Computed values

| formula | space group | functional | ε2^inter(0.5 eV) | ε2^inter(0.75 eV) | ε2^inter(1 eV) | ε2^inter(1.25 eV) | ε2^inter(1.5 eV) | ε2^inter(2 eV) |
|---|---|---|---|---|---|---|---|---|
| ordered CuSb0.5As0.5 | Amm2, No. 38 | DFT (r2SCAN) | 81 | 36 | 25 | 16 | 17 | 9.5 |